DFT results

Formula  Symmetry  System  Theory  Remark  Result
HfZrO<sub>4</sub> (HZO)  Pc  point defect Y<sub>Zr</sub>, net spin 2 μB at charge +1 and 1 μB at charge 0  HISS  the same atoms are lower as another defect; the host also self-traps holes; such barriers missed their lab check, and real ones can be far lower  classical hole-capture energy barrier from the crossing of the configuration-coordinate curves, initial charge 0 0.03 eV; E<sub>b</sub> (Marcus), hole capture, q = 0 0.03 eV
Si (silicon)  -  Cr<sub>i</sub>–C<sub>Si</sub> complex, net spin 5 μB at charge +1 and 4 μB at charge 0, in a metastable form at charge 0  HSE06  the pair isn't bound at some charges; a lower electronic state isn't ruled out; from an extrapolated curve; such barriers missed their lab check, and real ones can be far lower  E<sub>b</sub>,n (classical, CC diagram, q = +1 before capture) 0.01 eV; classical hole-capture energy barrier from the crossing of the configuration-coordinate curves, initial charge 0 1.70 eV